- Ga4N3As (Cm): r2SCAN mean interatomic distance between gallium and its 2 nearest neighbouring atoms 2.002 angstrom
- Al1 As1 Ga3 N3 (Cm): r2SCAN mean interatomic distance between gallium and its 2 nearest neighbouring atoms 2.003 angstrom, mean interatomic distance between aluminum and its 2 nearest neighbouring atoms 1.942 angstrom
- Al1 Ca3 Ga2 La3 Si3 (C2): r2SCAN mean interatomic distance between gallium and its 2 nearest neighbouring atoms 2.571 angstrom, mean interatomic distance between aluminum and its 2 nearest neighbouring atoms 2.557 angstrom
- Al3 Ga2 N4 P1 (Imm2): r2SCAN mean interatomic distance between gallium and its 2 nearest neighbouring atoms 1.970 angstrom